DFT results

Formula & Symmetry & System & Theory & Remark & Result \\
\hline
SrZn2AlSi & Imm2 & - & DFT (r2SCAN) & - & density 4.646 g/cm3; average distance from each atom to its closest neighbor 2.675 Å; unit-cell parameter a 4.168 Å; cell length b 4.258 Å; unit-cell parameter c 11.02 Å; average Sr-site bond length (16 nearest neighbors) 3.349 Å \\
La3As2Bi & P-3m1 & using the Y3As2Bi cell parameters & MACE-MPA-0 (machine-learned potential) & without LO-TO splitting & highest-frequency Γ mode without LO–TO splitting 202 cm⁻¹ \\